Calculations on CaPdPt2O6 (Cmmm, orthorhombic) with r2SCAN yield a wavenumber shift per unit pressure of the highest-lying mode of 5.5 cm-1/GPa, a mode Grüneisen parameter γ of the highest optical phonon of 1.66, a minimum mode Grüneisen parameter for frequencies at or above 50 cm-1 of 0.3 and a B of 201 GPa.
Calculations on C12H10Br2FeN2O6 (P21/c, monoclinic) with r2SCAN+rVV10 (remark: without LO-TO splitting) yield an ω_max(Γ) of 3428 1/cm.
With r2SCAN, we obtain for Mg2(SO3)(SO4) (P-1, triclinic) a mean onsite force constant of the magnesium atoms of 157 N/m, a mean onsite force constant of the sulfur atoms of 996 N/m and a mean onsite force constant of the oxygen atoms of 346 N/m.
With r2SCAN+U and HSE06, we obtain for CoSnF4 (P-1, triclinic) a total (electronic + ionic) dielectric constant of 20.3.
Calculations on Ba2Cu3F12 (P-1) with r2SCAN yield a net magnetization of 0.00 μ_B/atom.
With HSE06 with spin–orbit coupling, we obtain for holes in PdPt3Se8 (R-3m, rhombohedral) a Seebeck coefficient (1e+18 cm⁻³ doping, 600 K) of -68 μV/K, a Seebeck coefficient (1e+19 cm⁻³ doping, 600 K) of -45 μV/K, a Seebeck coefficient (1e+20 cm⁻³ doping, 600 K) of 126 μV/K and a Seebeck coefficient (1e+21 cm⁻³ doping, 600 K) of 64 μV/K.
With r2SCAN+U, we obtain for MnFeTi(PO4)3 (R3c, rhombohedral) (remark: without LO-TO splitting) an ω_max(Γ) of 1233 1/cm.
With HSE06, we obtain for RbGaH2 (Pnma, orthorhombic) an ion-clamped dielectric constant of 4.57, an index of refraction (n) of 2.14, an optical anisotropy Δn of 0.815, a below-gap reflectance of 0.132 and an electronic polarizability αe of 10.3 Å³ per formula unit.